Calculated properties

## bare Ru(0001), bis(ethylcyclopentadienyl)ruthenium adsorbed on a full inhibitor layer of N,N-dimethylaniline (bound by PhNMe2 → C8H10N* + ½ H2; 1.9 per nm²), less one molecule per cell,, 1.57 nm² cell
optB88-vdW//r2SCAN+rVV10 results
remark: not checked against measurements
molecular adsorption energy, E(surface + molecule) − E(surface) − E(molecule): -1.12 eV

## non-crystalline Si<sub>3</sub>N<sub>4</sub> with 4.3 surface NH<sub>2</sub> and 4.3 surface NH per square nanometer, dichlorobis(cyclopentadienyl)hafnium adsorbed on a full inhibitor layer of acetylacetone (enol) (bound by Hacac + NH2* → C5H7O2* + NH3; 3.4 per nm²), in-plane cell area 1.16 nm²
HSE06-D3(BJ)//r2SCAN+rVV10 results
remark: not checked against measurements; one patch of a glass that a learned potential made; the slab has a lower form
molecular adsorption energy, E(surface + molecule) − E(surface) − E(molecule): -0.81 eV